DFT results

Compound; Space group; Case; Method; Remark; Result
amorphous InGaZnO4 cooled from the melt at 3 K/ps; -; O atom (bonded to 1 In, 1 Ga and 2 Zn at 1.83 to 2.63 Å), quenched sample no. 8, free of defects; HSE06 on r2SCAN geometries; "such values missed their lab check; a learned potential made the glass"; ¹⁷O NMR quadrupolar coupling parameter C_Q -4.46 MHz
a free-standing (11-20) film of 6 cation layers cut from α (corundum, R-3c) Al2O3; -; indexed on a 4.8 × 4.8 × 13.0 Å cell, with 4 HF taken up on each face per 36 Å² cell; LDA on r2SCAN+rVV10 geometries; not checked against measurements; "surface energy γ (mean of both faces, relative to the crystal and free HF at 0 K) -1.57 J/m2; 0 K formation energy E_f relative to bulk corundum (R-3c) and HF(g) -290.5 meV per cation; average adsorption energy E_ads per HF molecule, referenced to the clean slab (negative if favourable) -2.205 eV"
F–Si(100)(2×1) with one Si–F bond per dimer atom; -; "C atom (in C4H10Ga; bonded to 3 H and C; one of 2 alike) of reacted GaEt3 (split into C4H10FGa (with F from the slab, with no bond to the surface) and C2H5 (on Si)), surface coverage 0.85 nm⁻²"; PBEsol ΔSCF on r2SCAN+rVV10 geometries; "its lab check passed, but had no case like this; other products may be lower"; C 1s XPS binding energy referred to the vacuum level of the surface before adsorption and calibrated to a single measured peak 290.51 eV
W_4 on clean monoclinic HfO2(-111); -; lowest-energy structure lying parallel to the surface; r2SCAN+rVV10; -; "minimum intra-cluster W-W bond length 2.33 angstrom; shortest distance to a surface O atom 2.02 angstrom; q_B(cluster) 0.67 e; net Hirshfeld spin moment of the cluster 1.8 μB; binding energy of the cluster to the surface, relative to the free cluster in the same frozen geometry (positive if bound) 7.76 eV"
4H-carborundum; -; Co on the Si site (Co_Si), lowest-energy configuration for each charge state; DD-r2SCAN; not checked against measurements; "lowest eigenvalue of the elastic dipole tensor in charge state -2, with the Fermi level at the VBM (positive for lattice expansion) 5.1 eV; second-largest principal value of the elastic dipole tensor P_ij at q = -2 with the Fermi level at the valence band edge (positive sign for expansion) 5.1 eV; largest eigenvalue of the defect force-dipole tensor at charge -2, with the Fermi level at the valence band edge (positive when the defect expands the lattice) 13.6 eV"
In2O3 (amorphous); -; reaction In-O + H2O → In-OH + H-O of one molecule with one In-O bond, at one 2.23 Å bond picked as typical, with the attacked In bonded to 6 O, and the leaving O to 4 In at angles of 101°, 103° and 114° to the bond, in the product; r2SCAN+rVV10; "a learned potential made the glass; other bonds change too"; "internuclear distance r between the attacked indium and the leaving oxygen 4.25 angstrom; In···O separation of the attacked centre and the guest molecule's O 2.37 angstrom; interatomic distance between the reacting molecule's O and the migrating H 2.49 angstrom; distance between the leaving O and the transferred H 0.98 angstrom"
HfO2/nitrided SiO2 on Si(001); -; "O atom (bonded to 2 Si at 1.62 to 1.63 Å with an angle of 123°; 2.1 Å into the amorphous SiO2 from the Si/SiO2 interface at the channel's upper face) in a stack"; r2SCAN ΔSCF on HSE06 geometries; "atoms' shifts narrowly missed their lab check; one small model of the interface"; O 1s core-electron binding-energy shift ΔE_b against the interior average of the amorphous SiO2 on the top face of the channel -0.25 eV
a-SiO2 with CH3 bonded to surface Si at 4.1 groups/nm²; -; "C atom (in CH3; bonded to 3 H, and to Si of the surface) of reacted AlMe3 (split into C2H6Al (on O) and CH3 (on Si)), surface coverage 0.69 nm⁻²"; HSE06 ΔSCF on r2SCAN+rVV10 geometries; "its lab check passed, but had no case like this; one small patch, and a learned potential made the glass; other products may be lower"; C 1s XPS binding energy referred to the vacuum level of the surface before adsorption and calibrated to a single measured peak 289.32 eV
dissociative electron attachment to gas-phase Ru(O)H2 yielding H⁻ and Ru(O)H; -; -; PBE0-D3(BJ)//ωB97X-D3(BJ); not checked against measurements; thermochemical threshold at 0 K 2.07 eV
freestanding rutile-type SnO2 (P42/mnm) nanosheet with (110) faces and a thickness of 4 cation layers; -; 2×1 surface unit cell, area 43 Å², NH3 adsorbed on both sides, 1 on each; r2SCAN+rVV10; "the same calculation in HSE06 missed its lab check; sensitive to the arrangement of H; the k-mesh can miss a band edge"; ionisation energy from the bulk band edge (mean of both faces) 6.34 eV
clean W(110) single-crystal surface; -; ordered monolayer of the alcohol C12H26O (R-OH → RO* + ½ H2, R = dodecyl), Γ = 4.04 molecules nm⁻², 2/cell; BEEF-vdW on rev-vdW-DF2 geometries; "this kind of calculation missed its lab check; such changes were mostly too negative"; work function change upon coating -2.25 eV
gas-phase reaction Ga(SMe)3 → Ga(SMe)2 + SMe; -; -; a collision-limit estimate on CCSD(T)//PBE0-D3(BJ); not checked against measurements; "log10 k_∞ (s⁻¹), upper bound, 200 °C -16.9; log10 k_∞ (s⁻¹), upper bound, 300 °C -10.5; log10 k_∞ (s⁻¹), upper bound, 400 °C -6.1"
IrCp(CO)2 adsorbed on Si-terminated IrSi(011) (axes b < a < c); -; -; detailed balance with unit sticking on r2SCAN+rVV10//rev-vdW-DF2; the same calculation in rev-vdW-DF2 missed its lab check on binding energies; "log10 of the desorption rate constant in s⁻¹ at 200 °C -9.8; log10 of the desorption rate constant in s⁻¹ at 300 °C -4.8; log10 of the desorption rate constant in s⁻¹ at 400 °C -1.3"
non-crystalline In–Ga–Zn oxide with [In]:[Ga]:[Zn] = 1:2:1; -; "O atom (neighbours Ga at 1.84 Å (which has 4 O), Zn at 1.92 Å (4 O), In at 2.06 Å (5 O); 2.42 Å from the defect) at interstitial H (charge 0; as H on metal; nearest metals Zn at 1.8 Å, Ga at 2.5 Å, Ga at 2.9 Å, Ga at 3.0 Å and Ga at 3.1 Å)"; HSE06 on r2SCAN geometries; "a learned potential made the glass; this form is never the stable one in HSE06"; "¹⁷O Fermi contact term -36.6 MHz; principal value of A(¹⁷O) with the smallest magnitude -25.6 MHz; principal ¹⁷O HFCC (middle in magnitude) -25.9 MHz; principal value of A(¹⁷O) with the largest magnitude -58.3 MHz"
gaseous HfCl4(CO); -; name: carbonyltetrachlorohafnium; ωB97M-V//ωB97X-D3(BJ); not checked against measurements; "ionisation energy (vertical) 11.60 eV; adiabatic ionization energy 10.63 eV; vertical electron affinity 0.89 eV; AEA 1.86 eV; vertical detachment energy of the anion 2.88 eV"
gas-phase reaction Hf(MeCp)F3 → Hf(MeCp)F2 + F; -; -; a collision-limit estimate on r2SCAN-D4//PBE0-D3(BJ); not checked against measurements; "log10 k_∞ (s⁻¹), upper bound, 200 °C -54.2; log10 k_∞ (s⁻¹), upper bound, 300 °C -41.8; log10 k_∞ (s⁻¹), upper bound, 400 °C -33.1"
nitrogen incorporated in place of oxygen in an amorphous oxide of In, Ga and Zn in the atomic ratio 2:3:1; -; in place of an O atom that was bonded to two Ga (1.95, 2.12 Å) and two In (2.13, 2.30 Å); HSE06 (relaxed in HSE06); "a learned potential made the glass; not checked against measurements, and a related check on crystals missed; one site in one model"; effective correlation energy U -0.45 eV
Sc-substituted wurtzite AlN (33.3% cation-site substitution); -; fully relaxed, one Al32Sc16N48 SQS, uniform switching through the layered hexagonal (P6_3/mmc) structure; HSE06 on r2SCAN+rVV10 geometries; not checked against measurements; ferroelectric switching barrier 80.3 meV per formula unit
surface reaction CH2C(O)O(ads) + O(ads) → CHC(O)O(ads) + OH(ads) on Ir(111); -; -; harmonic transition-state theory on optB88-vdW//rev-vdW-DF2; the same calculation in rev-vdW-DF2 missed its lab check on barriers; "base-10 logarithm of the per-site forward rate constant in s⁻¹ at 200 °C and unit coverages -2.4; base-10 logarithm of the per-site forward rate constant in s⁻¹ at 300 °C and unit coverages 0.3; base-10 logarithm of the per-site forward rate constant in s⁻¹ at 400 °C and unit coverages 2.3; lg(k_rev/s⁻¹) at 300 °C, site-normalised, unit coverages 3.0"
free pair of neutral yttrium and hafnium atoms; -; lowest-lying state found, unrestricted orbitals; scalar-relativistic CCSD(T); unlike r2SCAN's; "N↑ − N↓ at 1.6 Å separation 1; N↑ − N↓ at 2.4 Å separation 1"
homogeneous gas-phase protolytic reaction between SiBr4 and HI producing SiBr3I and HBr; -; -; ωB97M-V//ωB97X-D3(BJ); this method missed its lab check on activation energies; activation enthalpy at 298 K relative to the separated reactants on the singlet surface 181.5 kJ/mol
tetragonal strontium titanium trioxide; I4/mcm, tetragonal; Cu on the Ti site (Cu_Ti), charge -1, spin 1, about C1 symmetry, nucleus: O with 1 Ti at 1.88 Å, 1 Cu at 1.99 Å and 3 Sr at 2.65 to 2.73 Å, 1.99 Å from the atom with the most spin, mean of 3 alike; hybrid DFT (HSE06); some of the distortion may be the host's own; "Fermi contact hyperfine coupling a_iso of ¹⁷O -29.8 MHz; electron–nuclear dipolar coupling constant T for ¹⁷O (A∥ = A_iso + 2T) -10.3 MHz; ¹⁷O NQCC -3.57 MHz; asymmetry parameter η 0.02; ∫(ρ↑ − ρ↓) dV over the atom's Voronoi cell 0.115 electrons; s contribution to the site's PAW-sphere spin magnetisation 0.008 electrons"
coherently strained Au film on bare TaC(100); -; 2 ML thick; r2SCAN+rVV10; -; "Φ 4.74 eV; shortest distance between the first layer and substrate C atoms 2.17 angstrom; net atomic charge from Bader analysis, per first-layer atom -0.08 e; abs(m_s) per atom in the topmost layer, Hirshfeld partitioning 0.00 μB; surface-layer d-band centre with respect to the Fermi level -3.56 eV"
clean (0001) facet of Ru; -; inhibitor layer of hexamethyldisilazane (bound by SiMe3(NHSiMe3) → Si2C6H18N* + ½ H2), 1.57 nm² surface unit cell, packing density 0.6 molecules/nm²; r2SCAN+rVV10; -; "fraction of the surface shadowed by the molecules' van der Waals spheres 0.33; diameter of the largest opening between the molecules 7.2 angstrom; mean h_top of the molecules, measured from the surface 5.8 angstrom"